Calculated properties

PbTiNAs [P3m1]
functional: PET-OMat-S (machine-learned potential)
enthalpy of formation: -0.43 eV per atom

MnAu [R-3m]
functional: GGA-PBEsol
remark: not the ground state; doubtful
density of states within about 0.2 eV of the Fermi energy: 0.463 states/eV per atom
degree of spin polarisation around E_F: -27.25 %

Ag4S3 [R-3m]
functional: WC
remark: doubtful: it includes the strain energy of another functional's geometry
enthalpy of formation: -0.01 eV per atom

V2HfSi [Fm-3m]
functional: PET-OMat-S (machine-learned potential)
polycrystalline shear modulus in the Voigt-Reuss-Hill approximation: 32.44 GPa
Hill Young's modulus E_H: 90.48 GPa
C11: 152.3 GPa
C12: 138.3 GPa
C44: 77.71 GPa
Voigt-Reuss-Hill Poisson ratio ν_VRH: 0.395

CdMgSSe [P3m1], at p = 4 GPa
functional: GGA-PBEsol
atomic volume: 23.7 Å^3/atom

Sc3B5N8 [P3m1], at the lattice parameters of Al3B5N8
functional: r2SCAN+D3(BJ)-ATM
density of states within about 0.4 eV of the Fermi energy: 0.240 states/eV per atom

Hf2ZrNbO8 [Pmm2], -1% uniaxial strain along [100]
functional: GGA-PBEsol
atomic volume: 10.7 Å^3/atom

Pb2ZrTiO6 (lead zirconate titanate 50/50) [P4mm]
functional: MACE-MPA-0 (machine-learned potential)
atomic volume: 14.3 Å^3/atom

W2Se3Te, sheet
functional: HSE06@PBE
computed smallest direct gap: 1.888 eV

full-Heusler MnNi2Sn, ε_[110] = -2%, uniaxial
functional: GGA-PBEsol
magnetization M: 0.98 μB per atom
experimental value: unstrained MnNi2Sn (Heusler, Fm-3m): saturation moment per atom = 1.01 μB (10 K)

ordered Si0.5Sn0.5 [R3m]
functional: PET-MAD-S 1.6 (machine-learned potential)
atomic volume: 27.2 Å^3/atom

PtCuAl3 [P3m1], biaxially strained by +2% in the (0001) plane, cell otherwise fixed
functional: PET-OMAD-S (machine-learned potential)
strain energy: 10.14 meV atom⁻¹
⟨σ_∥⟩ (tension positive): 5.142 GPa